DFT results

| formula | system | theory | remark | result |
|---|---|---|---|---|
| clean (0001) surface of ruthenium | reaction CoCp(CO)2 → Co(C5H5)(CO)* + CO* (CoCp(CO)2 = dicarbonyl(cyclopentadienyl)cobalt) at a full inhibitor layer of bis(dimethylamino)dimethylsilane (bound by SiMe2(NMe2)2 → SiC6H17N2* + ½ H2; 1.9 per nm²), less one molecule per cell,, 1.57 nm² cell | optB88-vdW//r2SCAN+rVV10 | not checked against measurements | ΔE_rxn (separated reactants → adsorbed products) -3.40 eV |
| Si(001)-(2×1)-H surface | reaction H* + H* → H2(g) (recombinative desorption) at facing atoms of two dimer rows (Ge-H and Ge-H), 2.36 nm² cell | HSE06-D3(BJ)//r2SCAN+rVV10 | not checked against measurements | reaction energy with products at infinite separation 1.82 eV |
| the reaction cyclo[CH2CH2CH2CH2CH2CH2]* → cyclo[CH2CH2CH2CH2CH2CH]* + H* on Al-terminated RuAl(100) | - | rev-vdW-DF2 | not checked against measurements | ΔrE for separately adsorbed species 0.10 eV |
| the reaction chain-C6* → 2 CCC* on Mo(110) | chain-C6: a chain of bare carbon atoms | optB88-vdW//rev-vdW-DF2 | not checked against measurements | ΔrE for separately adsorbed species -0.18 eV |
| the reaction CH2CN* → CHCN* + H* on Si-terminated CoSi2(111) | - | RPBE//rev-vdW-DF2 | not checked against measurements | ΔrE for separately adsorbed species 0.15 eV |
| methyl-terminated amorphous SiO2 with residual OH (2.8 Si-CH3 and 1.4 OH per nm²), a model of SiOCH | reaction Mo(MeCp)(CO)2(NO) → Mo(MeCp)(CO)(NO)* + CO (Mo(MeCp)(CO)2(NO) = dicarbonyl(methylcyclopentadienyl)(nitrosyl)molybdenum), 1.45 nm² cell | HSE06-D3(BJ)//r2SCAN+rVV10 | not checked against measurements; one patch of a glass that a learned potential made; the slab may have a lower form | overall reaction energy, separated reactants to separated products 1.04 eV |
| reaction MoCl* + H* → Mo* + HCl* on Si-terminated hexagonal MoSi2(10-11) | - | rev-vdW-DF2 | this method puts whole depositions too far uphill | ΔrE for separately adsorbed species 2.26 eV |
| CH3CH* → CH2CH* + H* on Al/Ni-terminated NiAl(110) | - | optB88-vdW//rev-vdW-DF2 | not checked against measurements | ΔrE for separately adsorbed species -0.02 eV |
| otherwise clean (2×1)-Si(001) with a lone P atom right below the active site | reaction Cl* + H* → HCl(g) (recombinative desorption) at neighbouring atoms of two dimers in one row (Si-Cl and Si-H), 2.36 nm² cell | HSE06-D3(BJ)//r2SCAN+rVV10 | not checked against measurements; its electronic state is in doubt | reaction energy with products at infinite separation 2.91 eV |
| the reaction C2H4* → 2 CH2* on Si-terminated Mo5Si3(110) | - | r2SCAN+rVV10//rev-vdW-DF2 | not checked against measurements | ΔrE for separately adsorbed species 0.23 eV |
| W(CH3)5* dissociation to W(CH3)4* + CH3* on Si-terminated WSi2(112) (tetragonal phase) | - | RPBE//rev-vdW-DF2 | this method puts whole depositions too far uphill | ΔrE for separately adsorbed species -2.34 eV |
| CH2NH2(a) → CH2NH(a) + H(a) on the Al-terminated (110) face of Al3Ti | - | optB88-vdW//rev-vdW-DF2 | not checked against measurements | ΔrE for separately adsorbed species 0.10 eV |
| otherwise H-terminated Si(001)-(2×1) | reaction Si2H6(g) → SiH3* + SiH3* (dissociative adsorption; SiH3 goes to the Sb atom and SiH3 to the Si atom) at the two atoms of one dimer (bare Si and bare Sb), 2.36 nm² cell | HSE06-D3(BJ)//r2SCAN+rVV10 | not checked against measurements; other bonds change too; the surface rearranged as it relaxed | energy change on going from the separated reactants to the product -0.54 eV |
| otherwise hydrogen-terminated Si(001) 2x1 surface with rebonded SB-type steps | reaction PH2* + H* → PH* + H2(g) (elimination from an adsorbed fragment; the group's H leaves with the other site's H) at two neighbouring rebonded atoms at a step's foot (Si-PH2 and Si-H), 4.73 nm² cell | HSE06-D3(BJ)//r2SCAN+rVV10 | not checked against measurements | reaction energy including product desorption, at the best site found 1.51 eV |
| SiH3F(a) → SiH3(a) + F(a) on the Si-terminated (111) face of NiSi2 | - | r2SCAN+rVV10//rev-vdW-DF2 | not checked against measurements | ΔrE for separately adsorbed species -1.02 eV |
| the reaction Al(CH3)3* + CuI* → Al(CH3)3I* + Cu* on Al-terminated θ-CuAl2(001) | - | optB88-vdW//rev-vdW-DF2 | this method puts whole depositions too far uphill; the surface itself rearranges | ΔrE for separately adsorbed species 0.37 eV |
| amorphous HfO2 with 6.7 OH/nm² | reaction [C6H13S]* + HfCl4 → Cl* + [C6H13S]HfCl3 at a full inhibitor layer of hexanethiol (bound by HexSH + OH* → C6H13S* + H2O; 4.2 per nm²), less one molecule per cell,, 1.19 nm² cell | HSE06-D3(BJ)//r2SCAN+rVV10 | not checked against measurements; in the adsorbed product the ligand only bridges to the surface; one patch of a glass that a learned potential made | ΔE_rxn (separated reactants → adsorbed products) -1.50 eV |
| Hf(NH)Cl3* → HfNCl3* + H* on Hf/N-terminated HfN(100) | - | RPBE//rev-vdW-DF2 | this method puts whole depositions too far uphill; the program warned about an electronic state | ΔrE for separately adsorbed species 0.24 eV |
| the reaction CH3CHCH2* → CH3CHCH* + H* on Al-terminated γ-TiAl(110) | - | optB88-vdW//rev-vdW-DF2 | not checked against measurements | ΔrE for separately adsorbed species -0.49 eV |
| SiBrCl2* → SiBrCl* + Cl* on the Si/Ti-terminated C54-TiSi2(131) surface (lattice parameters a < b < c) | - | RPBE//rev-vdW-DF2 | not checked against measurements | ΔrE for separately adsorbed species -1.16 eV |
| clean (0001) surface of cobalt | reaction Ru(tmm)(CO)3 → C7H5O3Ru* + H* (by C-H scission; Ru(tmm)(CO)3 = tricarbonyl(trimethylenemethane)ruthenium) at a full inhibitor layer of aniline (bound by aniline → C6H6N* + ½ H2; 2.0 per nm²), 1.47 nm² cell | optB88-vdW//r2SCAN+rVV10 | not checked against measurements; the inhibitors move aside, over an unknown barrier | ΔE_rxn (separated reactants → adsorbed products) -2.17 eV |
| the reaction NH3* + Cl* → NH2* + HCl* on Al/Co-terminated CoAl(110) | - | rev-vdW-DF2 | not checked against measurements | ΔrE for separately adsorbed species 1.60 eV |
| amorphous phase of ZrO2 | reaction Zr-O + H2O → Zr-OH + H-O of one molecule with one Zr-O bond, at one 2.01 Å bond picked for a low transition state, with the attacked Zr bonded to 7 O, and the leaving O to 2 Zr at an angle of 150° to the bond | r2SCAN+rVV10 | this method missed its lab check on reaction energies; a learned potential made the glass; other bonds change too; the search is unsure in glasses with a metal; the molecule falls apart with next to no barrier; the attacked bond doesn't fully break | energy of the product minus that of the free molecule plus the empty glass -0.72 eV |
| scission of SiCl3N(CH3)2* into SiCl2N(CH3)2* and Cl* on the (100) face of the δ phase of Ni2Si terminated by Ni (axes b < a < c) | - | rev-vdW-DF2 | not checked against measurements | ΔrE for separately adsorbed species -1.01 eV |
| elementary step CH2CO* + * → CH2C* + O* on Rh(111) | - | r2SCAN+rVV10//rev-vdW-DF2 | not checked against measurements; the slab's lower magnetic state isn't used | ΔrE for separately adsorbed species -0.36 eV |
| CH2NC* → CH2* + CN* on Al/Ir-terminated IrAl(110) | - | r2SCAN+rVV10//rev-vdW-DF2 | not checked against measurements | ΔrE for separately adsorbed species 0.04 eV |
| amorphous GeS2 | reaction Ge-S + H2O → Ge-OH + H-S of one molecule with one Ge-S bond, mean over 3 typical bonds | r2SCAN on r2SCAN+rVV10 geometries | the same calculation in r2SCAN+rVV10 missed its lab check on reaction energies; a learned potential made the glass | energy of the product minus that of the free molecule plus the empty glass 0.52 eV |
| TiHF* → TiH* + F* on N/Ti-terminated TiN(100) | - | optB88-vdW//rev-vdW-DF2 | this method puts whole depositions too far uphill | ΔrE for separately adsorbed species 1.46 eV |
| dissociation step *CHCHO → *HCO + *CH on the (110) facet of W | - | RPBE//rev-vdW-DF2 | not checked against measurements | ΔrE for separately adsorbed species -0.89 eV |
| surface reaction Mo(OH)N(ads) + H(ads) → MoN(ads) + H2O(ads) on Mo/N-terminated β-Mo2N(001) | - | rev-vdW-DF2 | this method puts whole depositions too far uphill | ΔrE for separately adsorbed species 1.59 eV |
| clean strained-Si (001) surface (2×1, −1.5% in-plane strain) | reaction Bi (second layer) + Si (top layer) → Bi (top layer) + Si (second layer) (direct exchange between the top two layers; the two bonded atoms swap places directly, with no adatom or vacancy to help), 2.29 nm² cell | r2SCAN+rVV10 | not checked against measurements | reaction energy -1.70 eV |
| hydroxylated α-Al2O3(0001), with 15.3 bridging OH per nm² | reaction O-AlMe(OiPr)* → O-AlHMe* + Me2C=O (β-hydride elimination; following O-H* + AlMe2(OiPr) → O-AlMe(OiPr)* + CH4; the grafted Al is bonded to one O and one OH of the surface), 1.37 nm² cell | rev-vdW-DF2//r2SCAN+rVV10 | not checked against measurements | reaction energy with products at infinite separation 2.35 eV; reaction energy to the adsorbed products, before desorption 1.75 eV; product desorption energy 0.60 eV |